{"compound": "gaseous TiF(OH)3⁺", "system": "doublet, cation of: fluorotrihydroxotitanium", "method": "ωB97X-D3(BJ)", "lowest net Hirshfeld spin on a coordinated OH group": 0.03, "highest Hirshfeld spin population of any OH ligand": 0.95}
{"compound": "reaction Ti(N(CH3)2)2Cl* → Ti(N(CH3)2)2* + Cl* on Al-terminated Al3Ti(110)", "method": "harmonic transition-state theory on r²SCAN+rVV10//rev-vdW-DF2", "remark": "the same calculation in rev-vdW-DF2 missed its lab check on barriers; may include the slab's own magnetism", "log10 of the forward rate constant in s⁻¹ at 200 °C": 9.0, "log10 of the forward rate constant in s⁻¹ at 300 °C": 9.7, "log10 of the forward rate constant in s⁻¹ at 400 °C": 10.2, "log10 of the reverse reaction rate per site in s⁻¹ at unit coverages and 300 °C": 11.5}
{"compound": "gas-phase reaction Lu(OMe)3 → Lu(OMe)2 + OMe", "method": "PBE0-D3(BJ)", "interatomic distance from lutetium to the oxygen atom of the leaving ligand in the reactant [angstrom]": 1.989, "total bond order to the leaving ligand (Wiberg-Mayer analysis)": 0.91, "relaxed stretching force constant of the bond being broken [N/m]": 321, "sum of Bader atomic charges over the leaving ligand in the reactant [e]": -0.74, "electronic bond dissociation energy without fragment relaxation [kJ mol⁻¹]": 439}
{"compound": "gas-phase ligand exchange Cu(Me-amd) + Si2H6 → CuH + CH3NC(CH3)N(CH3)SiH2SiH3", "system": "Me-amd: N,N'-dimethylacetamidinate", "method": "ωB97X-D3(BJ)", "length of the first reactant's copper–nitrogen bond undergoing reaction [angstrom]": 2.03, "Mayer bond order of the reacting Cu-N bond in the first reactant": 0.94, "Hirshfeld charge q_Cu in reactant 1 [e]": 0.38, "bond distance d(Si–H) (reactant 2, reacting bond) [angstrom]": 1.49, "Si-H Mayer BO (reacting bond, reactant 2)": 0.95, "Hirshfeld partial charge on Si at the reaction site of the second reactant [e]": 0.2}
{"compound": "SiH2 adsorbed on bare TiSi2(001), Strukturbericht type C54", "system": "coverage 0.64 per nm², intact", "method": "optB88-vdW", "remark": "the thin slab distorts; the surface is metastable, as it has a lower form", "shortest Si_ads–Ti_surf bond distance [angstrom]": 2.69}
{"compound": "amorphous In-Ga-Zn oxide (In:Ga:Zn = 3:2:1)", "system": "O atom (bonded to 4 In; 3.47 Å from the defect) at interstitial H (charge -1; as H on metal; nearest metals In at 1.9 Å, In at 1.9 Å, Zn at 2.7 Å, In at 3.2 Å and In at 3.3 Å)", "method": "LAK on r²SCAN geometries", "remark": "such values missed their lab check; a learned potential made the glass; usually not the lowest form at this charge", "¹⁷O C_Q [MHz]": -1.91}
{"compound": "Hf0.5Zr0.5O2 (Pca2₁) doped with Ge at 6.25% of the cation sublattice", "system": "(111) film at -2% biaxial strain, one quasi-random Hf15Zr15Ge2O64 cell, uniform polarization reversal with the polar and spacer layers swapping roles", "method": "r²SCAN+rVV10", "remark": "not checked against measurements", "ferroelectric switching energy barrier [meV per formula unit]": 19.2, "total energy change on polarization reversal with the dopant configuration frozen [meV per formula unit]": -0.3, "Ps along c (ΔP/2) [μC cm⁻²]": 47.8, "out-of-plane spontaneous polarization [μC cm⁻²]": 28.6}
{"compound": "ordered In0.25Al0.75P", "space_group": "P-43m", "system": "silver incorporated on the aluminum sublattice, an ordered alloy, in the growth that favours it most, with chemical potentials relative to the elements of 0 eV for Ag and -1.42 eV for Al", "method": "r²SCAN with HSE06 band edges", "remark": "not checked against measurements", "E_f(q = +1, EF = E_VBM) [eV]": 1.71, "E_f(q = 0, EF = E_VBM) [eV]": 2.04, "E_f(q = -2, EF = E_VBM) [eV]": 4.29}
{"compound": "P dopant on the N sublattice at the (10-10)-plane 180° domain wall in wurtzite GaN", "system": "the zigzag inversion boundary IDB*, charge 0, one defect per 99 Å² of wall", "method": "PBEsol on r²SCAN+rVV10 geometries", "remark": "not checked against measurements", "E_bind (defect–wall, positive when attractive) [eV]": 0.015, "unsigned energy difference of the defect between the two domains [eV]": 0.000}
{"compound": "gaseous GaF3(NCMe)", "system": "name: (acetonitrile)trifluorogallium", "method": "ωB97M-V//ωB97X-D3(BJ)", "C 2p AO contribution to the excess-electron MO (optimized anion) [%]": 38, "N 2p AO contribution to the excess-electron MO (optimized anion) [%]": 35, "C 2s AO contribution to the excess-electron MO (optimized anion) [%]": 12, "H 1s AO contribution to the excess-electron MO (optimized anion) [%]": 5, "share of the attached electron's orbital in the relaxed anion not accounted for by the isolated atoms' occupied shells [%]": 8, "r.m.s. radius of the attached electron's orbital in the geometry-optimised anion [angstrom]": 1.7}
{"compound": "O2 adsorbed on α-cristobalite SiO2(101) with 4.9 F per nm²", "system": "coverage 0.61 per nm², intact", "method": "HSE06-D3//r²SCAN+rVV10", "remark": "not checked against measurements", "energy of adsorption, negative when adsorption is favorable [eV]": -0.09}
{"compound": "monolayer of BN atop a polar Al2Se3 monolayer isostructural with α-In2Se3", "system": "√7×√7 on √3×√3 cells, rotated by 11°, the polar layer strained to fit, the polar layer's dipole towards BN, which lies on its fourfold side", "method": "HSE06-D3(BJ) on r²SCAN+rVV10 geometries", "remark": "not checked against measurements", "electrostatic potential offset of the upper vacuum from the lower vacuum [V]": 2.012}
{"compound": "IGZO (InGaZnO4)", "space_group": "P2/m", "system": "manganese incorporated on the gallium sublattice, with its cations ordered, in its lowest form at each charge", "method": "DFT-HSE06", "remark": "not checked against measurements", "(0/-) charge transition level above the VBM [eV]": 2.88, "linear pressure coefficient of ε(0/-1) − E_VBM [meV/GPa]": 30, "d(EC − ET)/dp, 0/-1 level [meV/GPa]": -7}
{"compound": "amorphous Ga-Zn oxide (Ga:Zn = 1:5)", "system": "O atom (bonded to 1 Ga and 3 Zn at 1.91 to 2.05 Å), defect-free, quenched sample 2", "method": "LAK on r²SCAN geometries", "remark": "such values missed their lab check; a learned potential made the glass; the sign means little, as η is near 1", "¹⁷O C_Q [MHz]": -3.18}
{"compound": "α-alumina", "space_group": "R-3c", "system": "interstitial sodium (Na_i) diffusion, path: the lowest for long-range travel within one plane, charge +1", "method": "DFT-HSE06", "remark": "not checked against measurements", "migration energy ΔEm [eV]": 2.60, "activation volume for migration (positive when the barrier increases with pressure) [Å3]": 5.7, "slope of migration energy vs. tensile biaxial strain in the (001) plane [meV/%]": -49, "(∂Em/∂ε)_min over orientations, uniaxial stress along [100], tension positive [meV/%]": -63, "maximum strain derivative of the migration barrier over orientations, uniaxial stress along [100] (tensile strain positive) [meV/%]": 12}
{"compound": "bare TiN(100)", "system": "surface Ti atom (bonded to 5 N, and to C of the adsorbate; 0.1 Å below the adsorbate-free surface's top heavy atom) beside intact adsorbed (benzene)(1,3-cyclohexadiene)ruthenium, coverage 0.86 per nm²", "method": "RPBE ΔSCF on r²SCAN+rVV10 geometries", "remark": "its lab check passed, but had no case like this; partly dissociated, with a bond stretched by over 18%", "Ti 2p3/2 chemical shift referenced to the substrate's own Ti 2p3/2 line [eV]": 0.04}
{"compound": "gas-phase reaction GaCpCl2 → GaCl2 + Cp", "method": "a collision-limit estimate on CCSD(T)//PBE0-D3(BJ)", "remark": "not checked against measurements", "upper bound on log10(k∞/s⁻¹) at 200 °C": -9.7, "upper bound on log10(k∞/s⁻¹) at 300 °C": -4.6, "upper bound on log10(k∞/s⁻¹) at 400 °C": -1.0}
{"compound": "parallel bilayer of HfS2 on H-MoTe2 in AbA CaB stacking", "system": "sites lettered from the bottom, anions in capitals, strained to a common lattice", "method": "rev-vdW-DF2", "remark": "not checked against measurements; rough, as the gap is nearly or fully closed", "out-of-plane potential difference (top minus bottom, in vacuum) [mV]": -280.8, "interlayer shear mode frequency in the rigid-layer approximation [cm^-1]": 9.3, "rigid-layer breathing mode frequency [cm^-1]": 27.1}
{"compound": "TiO2 in the anatase structure with Ti-site substitution of 3 Ce per 8 f.u.", "system": "one quasi-random cell, stress-free, space group P1, the ideal anatase cell's axes a ≤ b, single domain at 0 K and fixed strain", "method": "DFT-PBEsol", "remark": "the same calculation in r2SCAN+rVV10 missed its lab check; the anatase cell is probably only metastable; the anatase cell is partly reconstructed; functionals give different forms of the anatase cell; functionals disagree on how polar it is", "average total (electronic + ionic) dielectric constant": 28.6, "static dielectric constant ε0 in the a direction": 24.8, "static relative permittivity along the b axis": 24.3, "total (ionic + electronic) dielectric constant in the c direction": 36.6}
{"compound": "Ba-doped orthorhombic Pbcn HfO2 with 3.12% of cation sites doped and charge-compensating O vacancies on 1.56% of O sites", "system": "clamped to the polar phase's (001) plane at -2% biaxial strain, in its own lowest orientation, one quasi-random Hf31BaO63 cell", "method": "DFT-PBEsol", "remark": "not checked against measurements", "shortest axis of the pseudocubic unit cell [angstrom]": 4.920, "middle pseudocubic lattice parameter [angstrom]": 5.144, "longest pseudocubic lattice constant [angstrom]": 5.727}
{"compound": "initially clean rutile TiO2(110) with 3.5 O atoms per nm² each replaced by 2 Br atoms", "system": "1.15 nm² cell", "method": "r²SCAN+rVV10", "remark": "sensitive to the slab's thickness", "⟨q_Bader⟩ before modification, surface Ti sites taking up 1 added Br [e]": 2.33, "Q_Bader (mean, after modification) of surface Ti bonded to 1 added Br [e]": 2.27, "mean d(Ti–O) of intact back bonds, pre-modification, surface Ti receiving 1 added Br [angstrom]": 1.961, "mean Ti–O back-bond length after modification, intact back bonds of surface Ti bonded to 1 added Br [angstrom]": 1.973}
{"compound": "the gas-phase dissociative electron attachment e⁻ + Ti(NH2)(NMe2)2 → Ti(NMe2)2 + NH2⁻", "method": "PBE0-D3(BJ)//ωB97X-D3(BJ)", "remark": "not checked against measurements", "thermodynamic threshold energy at 0 K [eV]": 3.44}
{"compound": "bare Ir(100) following hydrogen adsorption, 6.8 × 10¹⁴ cm⁻² H added", "system": "reaction H(g) → H(surface), 1.18 nm² cell", "method": "r²SCAN+rVV10", "remark": "this method missed its lab check", "average ΔE of reaction over the coverage range from zero to the present coverage [eV]": -3.13}
{"compound": "3C-silicon carbide", "system": "vacancy on the silicon sublattice, in its lowest form at each charge", "method": "DFT-HSE06", "remark": "not checked against measurements", "isotropic elastic dipole in charge state -1 with the Fermi level at the VBM (positive for lattice expansion) [eV]": 3.6}
{"compound": "aluminum nitride (AlN)", "system": "interstitial zinc atom, in the lowest form on its migration path", "method": "DFT-r2SCAN", "remark": "a rival form or path lies close; not checked against measurements", "P_min (q = +2, EF at VBM), lowest principal value of the elastic dipole tensor Pij (P > 0 for expansion) [eV]": 7.8, "elastic dipole tensor, middle principal component, q = +2, EF at VBM, positive if the defect expands the lattice [eV]": 10.1, "P1 in the +2 charge state for EF = Ev (elastic dipole principal values ordered P1 ≥ P2 ≥ P3, positive for dilatation of the crystal) [eV]": 27.4}
{"compound": "Si(111) covered by 1 ML F (one per top Si atom)", "system": "etch step (*Si)3SiF + FNO(g) → (*Si)2SiF2 + *Si(NO) (FNO breaking the Si-Si back bond), 1.15 nm² cell", "method": "r²SCAN+rVV10", "remark": "this method missed its lab check on barriers; a lower path may exist; a structure isn't fully relaxed; the path was followed in a higher electronic state", "apparent activation barrier relative to the separated reactants [eV]": -0.34}
{"compound": "zinc orthostannate (Zn2SnO4)", "space_group": "P4122", "system": "interstitial chlorine atom, with the pure elements as reservoirs", "method": "r²SCAN with HSE06 band edges", "remark": "a lower state may be missing; not checked against measurements", "defect formation enthalpy with the Fermi energy at midgap [eV]": 2.97, "ground-state defect charge for EF − EV = Eg/2 [e]": 1}
{"compound": "MoN", "space_group": "Pnma", "system": "H trapped at a vacancy of N, H next to 6 Mo", "method": "r²SCAN+rVV10 on rescaled r²SCAN geometries", "remark": "not checked against measurements", "binding energy Eb between the vacancy and the H interstitial (zero-point vibrations omitted, positive if binding is favourable) [eV]": 2.21, "trapping energy of interstitial hydrogen at the vacancy (positive if trapping is favourable, including r2SCAN zero-point energy) [eV]": 2.34}
{"compound": "the gas-phase dissociative ionization e⁻ + TeCl → Te + Cl⁺ + 2 e⁻", "method": "PBE0-D3(BJ)//ωB97X-D3(BJ)", "remark": "not checked against measurements", "thermodynamic threshold energy at 0 K [eV]": 15.70}
{"compound": "dissociation of adsorbed CH3N(CH2)CH2CHN(C)CH3 into adsorbed CH3N(C)CHCH2N(CH2)CH2 and H on the Al/Co-terminated CoAl(110) surface", "method": "r²SCAN+rVV10//rev-vdW-DF2", "remark": "not checked against measurements; the slab's lower magnetic state isn't used", "energy of reaction with all species adsorbed separately [eV]": -0.38}
{"compound": "a-ZrO2 on a-Al2O3", "system": "O vacancy (charge 0; 1.7 Å into the amorphous ZrO2 from the interface; nearest its centre are Al at 1.6 Å, Zr at 2.2 Å and Zr at 2.2 Å) in a stack", "method": "PBEsol on HSE06 geometries", "remark": "atoms' shifts narrowly missed their lab check; one small model of the interface", "initial-state contribution to the defect-induced Zr 3d binding-energy shift of an atom 3.6 Å from the defect's center [eV]": -0.32, "initial-state contribution to the defect-induced O 1s binding-energy shift of an atom 3.7 Å from the defect's center [eV]": 0.03}
{"compound": "CH3CH on the Si-terminated (110) surface of Mo3Si", "method": "optB88-vdW//rev-vdW-DF2", "remark": "the same calculation in rev-vdW-DF2 missed its lab check", "formation energy ΔEf with respect to gaseous CH4 and H2 [eV]": 1.46}